First-principles data

r2SCAN meta-GGA predicts that SnPdRuSc (#216) has a mean Sc Bader volume of 10.1 Å³, a mean Ru Bader volume of 20.4 Å³, a mean Pd Bader volume of 18.9 Å³ and a mean Sn Bader volume of 17.8 Å³.
r2SCAN meta-GGA predicts that AuBaF6 (#2) has a mean Ba Bader volume of 23.1 Å³, a mean Au Bader volume of 13.1 Å³ and a mean F Bader volume of 13.5 Å³.
r2SCAN meta-GGA predicts that Sc2MgAu6 (C2/m) has a mean Sc Bader volume of 10.3 Å³, a mean Mg Bader volume of 5.8 Å³ and a mean Au Bader volume of 22.9 Å³.
r2SCAN meta-GGA predicts that Pt4Ca3Si2 (#12) has a mean Ca Bader volume of 13.0 Å³, a mean Pt Bader volume of 28.3 Å³ and a mean Si Bader volume of 13.2 Å³.
r2SCAN+rVV10 gives FeBa2SbSe5 (#62) a mean Ba Bader volume of 27.5 Å³, a mean Fe Bader volume of 12.7 Å³, a mean Sb Bader volume of 24.4 Å³ and a mean Se Bader volume of 34.7 Å³.
r2SCAN meta-GGA gives Sn2Pd9Ti (#123) a mean Ti Bader volume of 9.6 Å³, a mean Pd Bader volume of 16.3 Å³ and a mean Sn Bader volume of 15.5 Å³.
r2SCAN meta-GGA predicts that SrLa3Pd8 (P3m1) has a mean Sr Bader volume of 17.2 Å³, a mean La Bader volume of 21.3 Å³ and a mean Pd Bader volume of 20.1 Å³.
r2SCAN meta-GGA predicts that Ir3NiSi2 (#115) has a mean Ni Bader volume of 11.9 Å³, a mean Ir Bader volume of 19.6 Å³ and a mean Si Bader volume of 7.1 Å³.